{"formula": "4H-carborundum", "sg": "P63mc", "case": "Si vacancy complexed with As replacing Si (VSi–AsSi), both on k sites of Si, spin moment 2 μB in charge state -1 and 1 μB in charge state -2", "xc": "HSE", "remark": "the spin is unsure; from an extrapolated curve; such barriers missed their lab check, and real ones can be far lower", "classical thermal barrier for electron capture from the 1D configuration-coordinate model, starting charge state -1 [eV]": 0.22}
{"formula": "gallium mononitride (GaN)", "case": "Ga vacancy complexed with Zn replacing Ga (VGa–ZnGa), net spin moment: 1 μB for charge +1, 0 μB for charge 0", "xc": "HISS", "remark": "the same atoms are lower as another defect; from an extrapolated curve; such barriers missed their lab check, and real ones can be far lower", "classical hole capture barrier at charge 0 from the configuration coordinate diagram [eV]": 0.27}